DFT results

HISS gives the +2 charge state of a peroxide created by self-trapping of holes in a-In-Zn-O (In-to-Zn ratio of 2 to 1) (averaged over sites at the VBM, E_F = E_C, relative to the pristine film) (remark: a learned potential made the glass; not checked against measurements, and a related check on crystals missed) a formation energy (charge +2) of 3.11 eV.
DD-r2SCAN + one-dimensional multiphonon theory with HSE06 coupling predicts that K on Ga's site in wurtzite GaN (space group P63mc) (net spin 1 μB at charge -1 and 0 μB at charge -2) (remark: such values missed their lab check badly, and real capture can be far faster) has a direct multiphonon capture cross-section at 300 K (electron capture at charge -1) of 1.5e-21 cm².
CCSD(T)//ωB97X-D3(BJ) predicts that the ion-pair process e⁻ + Mo(CO)₂(N₂) → [Mo(CO)(N₂)]⁻ + [CO]⁺ + e⁻ (gas phase) (remark: not checked against measurements; some of this molecule's thresholds have a large triples correction; a ground state's spin is unsure) has a thermochemical threshold energy at 0 K of 15.20 eV.
HSE06 on r2SCAN geometries predicts that a Ga atom (bonded to 4 O; 3.74 Å from the defect) at an O vacancy holding one H (charge -1; as H on metal; the missing O was bonded to 3 In and 1 Ga; nearest metals Ga at 1.3 Å, In at 1.7 Å, In at 2.6 Å, In at 2.6 Å and In at 3.7 Å) in amorphous In-Ga-O with In:Ga = 3:1 (remark: such values missed their lab check; a learned potential made the glass; metals trap two of the electrons, and in HSE06 such forms are almost never as stable as charge +1) has a quadrupole coupling C_Q of ⁷¹Ga of 22.1 MHz.
a collision-limit estimate on PBE0-D3(BJ) gives the gas-phase reaction Sn(SiMe3)4 → Sn(SiMe3)3 + SiMe3 (remark: not checked against measurements) a log10 of an upper bound on the high-pressure rate constant in s⁻¹ (200 °C) of -9.5, a log10 of an upper bound on the high-pressure rate constant in s⁻¹ (300 °C) of -4.2 and a log10 of an upper bound on the high-pressure rate constant in s⁻¹ (400 °C) of -0.4.
r²SCAN predicts that the Al-terminated θ-CuAl2(110) / 11 atomic planes of Ta-terminated rock-salt TaN(111) / Al-terminated θ-CuAl2(110) junction (listed from the bottom up, matched at 3:7:3 surface cells, strained by up to 2.1%, each crystal's close-packed rows turned from the last one's by 17° then 17°) (remark: an idealized interface; a lower structure may exist) has an interlayer spacing (between the TaN and the upper CuAl2) of 2.26 Å, a shortest N-Al distance (between the TaN and the upper CuAl2) of 3.52 Å, a shortest N-Cu distance (between the TaN and the upper CuAl2) of 3.30 Å, a shortest Ta-Al distance (between the TaN and the upper CuAl2) of 2.77 Å and a shortest Ta-Cu distance (between the TaN and the upper CuAl2) of 2.53 Å.
ωB97M-V/SMD//B3LYP-D4 gives the seventh intermediate in the aqueous cleavage of the Si-N bond of SiF2-NH in the ring SiF2NH(SiH2NH)2 (a cluster model of silicon nitride) by acid hydrolysis with H3O⁺ (3 further explicit waters, etchant at 1 mol/L, associative path; at this point: adduct) a Si-N Wiberg bond order (bond to the leaving group) of 0.42, an intrinsic atomic orbital charge on the central Si of 1.88 e and an intrinsic atomic orbital charge on the leaving N of -0.94 e.
r²SCAN gives an O vacancy near the interface of amorphous Al₂O₃ on the (001) surface of bixbyite In₂O₃ (0.0 Å into the bixbyite In2O3 from interface 1, total charge +1, reaction: H in the O vacancy → the vacancy + H on a nearby anion) (remark: one path at one site in one model; the products have a lower arrangement; only H's modes are counted; not checked against measurements) a zero-point correction to the forward barrier (with hydrogen) of -0.044 eV, a zero-point correction to the forward barrier (with deuterium) of -0.031 eV, a zero-point correction to the reverse barrier (with hydrogen) of -0.172 eV, a zero-point correction to the reverse barrier (with deuterium) of -0.121 eV, a zero-point correction to the reaction energy (with hydrogen) of 0.128 eV and a zero-point correction to the reaction energy (with deuterium) of 0.090 eV.